When AsNa8Pd3 (R-3m, no. 166) is calculated with r²SCAN, the width of the hyperbolic range of photon energy is 0.00 eV, the chroma C* is 1, the lightness L* is 71, the redness a* is 1, the yellowness b* is 0.00 and the least plasma energy over polarisations is 2.18 eV.